the lithium palladium germanide Li2PdGe (F-43m) was studied in DFT-PBE, where its crystal density equals 5.72 g/cm³, its ΔE vs. competing phases equals -74 meV per atom, its cohesion energy equals 3.22 eV per atom and its Fermi-level density of states equals 0.35 per eV per atom.
the magnesium beryllium nitride MgBe2N2 (P-3m1) was studied in diffusion Monte Carlo on cohesion (with LDA's fixed nodes), where its DMC cohesive energy equals 4.79 eV per atom.
Within DFT-HSE06, ThGeOS2 (P4/nmm) is found to have a calculated Eg^dir of 0.92 eV.
Within r2SCAN+rVV10, manganite (MnO(OH)) is found to have a net magnetic moment μ of 0.00 μB/atom.
the gadolinium tin silicide Gd3Sn2Si (Cmcm) was studied in DFT-r2SCAN, where its formation energy from the elements equals -0.78 eV per atom.
Within DFT-HSE06, the mercury rhodium tantalum oxide Hg2RhTaO6 (R32) is found to have a calculated Eg^dir of 1.82 eV.
Within DFT-r2SCAN, WSi2N4 (P63/mmc) is found to have a crystal density of 6.71 g/cm³, a ΔE vs. competing phases of -74 meV per atom and a cohesion energy of 6.32 eV per atom.
the manganese tin hydride Mn3SnH (Pm-3m) was studied in DFT-r2SCAN, where its cell volume per atom equals 13.0 Å³ per atom.